DFT results

formula & symmetry & theory & calculated gap between filled and empty bands at the mesh's k-points, which can be wider than the band gap (0 if under 0.1 eV) [eV] \\
\hline
LaFe$_{12}$B$_6$ & R-3m & PBE & 0.00 \\
SrNi$_2$Ag$_6$In$_3$ & P6/mmm & PBE & 0.00 \\